Relaxed structures from a DFT study of the aqueous equilibrium [Cd(C2H4NO2)(H2O)4]⁺ ⇌ [Cd(C2H4NO2)(OH)(H2O)3] + H⁺; ligand, in any protonation state: glycinate

They can include metastable forms and fragments. Learned potentials proposed many of the starting structures.

A dissolved species (2 C, 1 Cd, 9 H, 1 N and 5 O atoms, singlet), relaxed in B3LYP-D4 in a continuum of water:
18
pbc="F F F"
Cd 0.867 0.419 -0.307
N -0.832 -0.256 1.052
C -0.752 -1.702 1.312
C -0.081 -2.503 0.184
O 0.643 -1.881 -0.656
O -0.262 -3.741 0.186
H -0.862 0.268 1.929
H -1.695 -0.029 0.551
H -0.138 -1.864 2.211
H -1.743 -2.137 1.507
O -0.065 0.641 -2.501
O 0.047 2.732 -0.112
O 2.936 0.869 -0.42
H 3.031 1.832 -0.387
H -0.594 2.818 0.612
H -0.715 1.36 -2.547
H -0.558 -0.16 -2.744
H 0.772 3.331 0.13

A dissolved species (2 C, 1 Cd, 13 H, 1 N and 7 O atoms, singlet), relaxed in B3LYP-D4 in a continuum of water:
24
pbc="F F F"
Cd 0.823 0.362 -0.571
N -0.573 0.311 1.25
C -1.99 -0.087 1.18
C -2.248 -1.557 0.828
O -1.332 -2.231 0.254
O -3.389 -1.996 1.096
H -0.097 -0.243 1.968
H -0.532 1.276 1.588
H -2.504 0.124 2.131
H -2.486 0.517 0.403
O 2.245 0.538 -2.163
O 1.347 -1.916 0.253
O -0.311 2.479 -1.136
O 2.33 1.48 1.077
O -0.809 -0.762 -2.024
H 3.121 0.335 -1.803
H 1.701 -2.47 -0.459
H 0.383 -2.147 0.313
H -0.138 3.155 -0.461
H 0.063 2.848 -1.952
H 2.697 0.832 1.701
H 3.104 1.839 0.615
H -0.333 -1.24 -2.721
H -1.072 -1.448 -1.368

A dissolved species (2 C, 1 Cd, 7 H, 1 N and 4 O atoms, singlet), relaxed in B3LYP-D4 in a continuum of water:
15
pbc="F F F"
Cd -0.851 0.304 0.932
N -0.223 -0.873 -0.891
C 0.447 0.022 -1.85
C 1.114 1.247 -1.206
O 1.956 1.862 -1.89
O 0.749 1.595 -0.033
H -1 -1.365 -1.336
H 0.424 -1.593 -0.559
H 1.201 -0.513 -2.446
H -0.308 0.417 -2.549
O 0.639 -0.561 2.566
O -2.419 0.899 2.175
H 1.333 -1.124 2.186
H 0.188 -1.123 3.218
H -3.249 0.806 1.684

A dissolved species (2 C, 1 Cd, 11 H, 1 N and 6 O atoms, singlet), relaxed in B3LYP-D4 in a continuum of water:
21
pbc="F F F"
Cd -0.489 1.151 -0.583
N -0.108 0.518 1.578
C -0.043 -0.943 1.849
C 0.699 -1.626 0.689
O -0.001 -2.247 -0.166
O 1.942 -1.441 0.606
H 0.78 0.958 1.834
H -0.815 0.942 2.185
H -1.067 -1.325 1.919
H 0.48 -1.135 2.798
O 2.015 1.182 -0.645
O 0.097 -0.432 -2.294
O -2.273 -0.56 -0.49
O -1.162 2.792 -1.716
H 2.244 0.324 -0.229
H 2.381 1.853 -0.048
H 0.183 -1.265 -1.778
H 0.989 -0.247 -2.629
H -1.713 -1.365 -0.413
H -2.701 -0.63 -1.358
H -1.437 3.495 -1.109

A dissolved species (2 C, 1 Cd, 13 H, 1 N and 7 O atoms, singlet), relaxed in B3LYP-D4 in a continuum of water:
24
pbc="F F F"
Cd 0.832 0.343 -0.563
N -0.553 0.282 1.264
C -1.977 -0.091 1.188
C -2.26 -1.55 0.809
O -1.351 -2.233 0.236
O -3.413 -1.97 1.055
H -0.085 -0.294 1.969
H -0.496 1.24 1.619
H -2.486 0.109 2.144
H -2.464 0.536 0.424
O 2.261 0.459 -2.155
O 1.334 -1.952 0.253
O -0.328 2.45 -1.12
O 2.324 1.516 1.056
O -0.794 -0.764 -2.033
H 3.132 0.629 -1.769
H 1.688 -2.505 -0.46
H 0.367 -2.173 0.303
H -0.11 3.144 -0.477
H -0.001 2.792 -1.968
H 2.648 0.901 1.734
H 3.125 1.825 0.604
H -0.323 -1.245 -2.731
H -1.07 -1.449 -1.382

A dissolved species (2 C, 1 Cd, 13 H, 1 N and 7 O atoms, singlet), relaxed in B3LYP-D4 in a continuum of water:
24
pbc="F F F"
Cd 0.826 0.376 -0.566
N -0.573 0.325 1.252
C -1.988 -0.078 1.181
C -2.241 -1.552 0.837
O -1.322 -2.225 0.268
O -3.381 -1.993 1.104
H -0.096 -0.224 1.973
H -0.537 1.292 1.587
H -2.505 0.135 2.13
H -2.485 0.52 0.401
O 2.262 0.583 -2.142
O 1.354 -1.904 0.249
O -0.298 2.486 -1.152
O 2.331 1.493 1.09
O -0.814 -0.751 -2.015
H 3.055 0.088 -1.888
H 1.703 -2.46 -0.465
H 0.39 -2.134 0.316
H -0.148 3.162 -0.472
H 0.086 2.863 -1.96
H 2.672 0.851 1.733
H 3.118 1.81 0.62
H -0.339 -1.22 -2.719
H -1.068 -1.444 -1.363

A dissolved species with 12 outer waters (2 C, 1 Cd, 33 H, 1 N and 17 O atoms, singlet), relaxed in B3LYP-D4 in a continuum of water:
54
pbc="F F F"
Cd 0.463 -0.609 0.562
N -0.663 -1.583 2.274
C -0.971 -2.982 1.969
C 0.022 -3.64 1.004
O 0.861 -2.919 0.39
O -0.085 -4.885 0.849
H -0.011 -1.515 3.068
H -1.504 -1.05 2.51
H -1.025 -3.604 2.877
H -1.956 -3.037 1.479
O -0.251 -0.687 -1.658
O -0.712 1.438 0.886
O 2.408 0.357 0.422
H 2.249 1.29 0.649
H -1.37 1.354 1.617
H -0.966 -0.01 -1.756
H -0.641 -1.565 -1.914
H -0.053 2.148 1.084
O -2.791 0.696 2.465
H -3.385 0.623 1.676
H -3.267 1.254 3.098
O 0.897 4.133 -1.598
H 1.51 3.63 -2.205
H 1.151 5.064 -1.693
O 3.552 -0.98 2.364
H 3.164 -0.415 1.62
H 4.325 -0.493 2.685
O -1.553 3.638 -2.805
H -2.161 4.363 -2.596
H -0.701 3.882 -2.368
O 2.404 0.175 -2.229
H 2.51 0.276 -1.235
H 1.486 -0.156 -2.303
O -4.198 0.449 0.109
H -3.547 0.809 -0.541
H -4.978 1.018 0.029
O -1.332 -3.069 -2.336
H -0.787 -3.886 -2.199
H -1.617 -3.105 -3.261
O 2.431 2.664 -3.247
H 2.444 1.736 -2.879
H 3.36 2.935 -3.288
O -2.083 1.311 -1.439
H -1.584 1.495 -0.605
H -1.982 2.133 -1.977
O 1.359 3.151 0.926
H 1.521 3.875 1.549
H 1.229 3.579 0.043
O 1.602 -1.449 4.223
H 2.33 -1.241 3.583
H 1.616 -0.721 4.86
O 0.109 -5.35 -1.811
H 0.143 -5.252 -0.822
H 1.029 -5.273 -2.103

A dissolved species with 12 outer waters (2 C, 1 Cd, 37 H, 1 N and 19 O atoms, singlet), relaxed in B3LYP-D4 in a continuum of water:
60
pbc="F F F"
Cd -0.064 0.08 -0.348
N 0.259 0.391 1.914
C -0.971 0.055 2.636
C -2.235 0.401 1.845
O -2.097 0.895 0.688
O -3.348 0.162 2.386
H 1.068 -0.114 2.282
H 0.471 1.388 2.007
H -0.994 -1.025 2.837
H -1.04 0.566 3.611
O 1.422 -0.994 -1.557
O -1.181 -2.118 0.083
O 0.298 2.359 -0.896
O 3.606 2.357 1.505
O -1.51 0.188 -2.276
H 2.325 -0.898 -1.201
H -0.609 -2.714 -0.464
H -2.026 -2.035 -0.422
H 0.631 2.819 -0.087
H 0.987 2.458 -1.592
H 3.487 1.437 1.833
H 3.824 2.251 0.552
H -0.926 -0.034 -3.028
H -2.184 -0.52 -2.187
O 0.877 0.065 -3.817
H 1.204 -0.467 -4.557
H 1.174 -0.414 -2.96
O -3.508 -2.199 3.858
H -2.854 -2.738 3.36
H -3.469 -1.325 3.409
O 1.12 3.386 1.486
H 2.066 3.079 1.536
H 1.143 4.342 1.637
O 4.182 1.91 -1.204
H 3.483 2.069 -1.888
H 5.002 2.273 -1.572
O 4.039 -0.695 -0.413
H 4.787 -1.232 -0.713
H 4.21 0.223 -0.741
O -3.431 -1.654 -1.392
H -3.888 -2.39 -1.825
H -4.099 -1.23 -0.789
O -4.041 2.031 -0.826
H -3.31 1.644 -0.279
H -3.77 1.868 -1.742
O 3.233 -0.342 2.178
H 3.577 -0.597 1.287
H 3.873 -0.702 2.811
O 2.13 2.302 -2.962
H 1.721 1.518 -3.419
H 2.179 3.01 -3.621
O -5.123 -0.332 0.296
H -5.013 0.517 -0.183
H -4.557 -0.196 1.095
O -1.583 -3.597 2.361
H -1.876 -4.468 2.054
H -1.455 -3.065 1.536
O 0.575 -3.438 -1.522
H 1.002 -2.514 -1.558
H 1.203 -3.998 -1.042
